DFT results

magnesium tetraboride (Pnma), temperature: 300
functional: Boltzmann equation in PBEsol
average lattice thermal conductivity at 300 K from the Boltzmann transport equation (PBEsol): 14.18 W/mK
smallest principal value of the PBEsol BTE lattice thermal conductivity tensor at 300 K: 12.38 W/mK
ratio of highest to lowest directional lattice thermal conductivity at 300 K from the Boltzmann transport equation with PBEsol: 1.38
PBEsol-BTE average phonon linewidth normalized by frequency at 300 K: 1.11 %
relative contribution of phonon coherences to the lattice thermal conductivity at 300 K (BTE, PBEsol): 4.13 %

Cu2MnAlSe4 (I-4)
functional: HSE
atomic volume: 22.5 Å³/atom

Bi2In4Se9 (P-3c1), temperature: 300, bands: hse06, carriers: electrons, doping: 19
functional: perturbation theory (r²SCAN)
ε_inf specified in the AMSET settings: 12.0

Pb3O2Se(110) surface (Cmcm)
functional: r²SCAN
surface energy γ: 0.10 J/m^2